{"compound": "silanol-terminated SiO2(101) in the α-cristobalite structure, α_OH = 4.9 OH/nm² (single silanols only)", "system": "reaction O-TaCl4* + NH3 → O-TaCl3(NH2)* + HCl (co-reactant's ligand exchange; following O-H* + TaCl5 → O-TaCl4* + HCl; the grafted Ta is bonded to one O and one OH of the surface), surface cell area 1.63 nm²", "method": "transition-state theory on ωB97M-V//r2SCAN+rVV10", "remark": "r2SCAN+rVV10 missed its lab check on barriers; the products lie above the transition state", "log10 k (s⁻¹) for barrier crossing from the adsorbed state, 100 °C": -7.5, "log10 k (s⁻¹) for barrier crossing from the adsorbed state, 200 °C": -3.4, "log10 k (s⁻¹) for barrier crossing from the adsorbed state, 300 °C": -0.6, "log10 k (s⁻¹) for barrier crossing from the adsorbed state, 400 °C": 1.3}